First-principles data

AlGa3Sb4 (space group No. 8) was studied in SevenNet-0+D3(BJ) (machine-learned potential), where its formation enthalpy equals -0.09 eV per atom.

Within r²SCAN, Ti3MoGa2 (space group Cmmm) is found to have a formation enthalpy of -0.50 eV per atom.

CdGeO6Zn3 (space group No. 160) (constrained to the CdZn3SnO6 lattice) was studied in r²SCAN, where its calculated minimum direct band gap equals 0.236 eV.

Within GGA-PBEsol, BaGeS4Sr (space group No. 11) (-1.6% axial strain in the [100] direction) is found to have a cell volume per atom of 25.6 A^3/atom.

Within GGA-PBEsol, ZnAt2 (space group I-42d) is found to have a second-order elastic constant C13 of 10.51 GPa, a second-order elastic constant C33 of 20.01 GPa, a second-order elastic constant C44 of 11.60 GPa, a Poisson's ratio ν_H in the Hill approximation of 0.237, a longitudinal wave speed c_L in a polycrystal of 1.668 km/s and an aggregate shear-wave velocity V_S of 0.979 km/s.

carbon diselenide (space group No. 64) (P = 4 GPa) was studied in r²SCAN+D3(BJ), where its cell volume per atom equals 22.3 A^3/atom.

C10H10FeN4O10 (space group No. 2) (P = 4.5 GPa) was studied in B3LYP, where its max. atomic spin moment m_s equals 3.566 Bohr magnetons.

Within r²SCAN, Cl6GaRu (space group No. 148) (-1.5% equibiaxial strain in (0001)) is found to have a net magnetization of 0.12 Bohr magnetons per atom.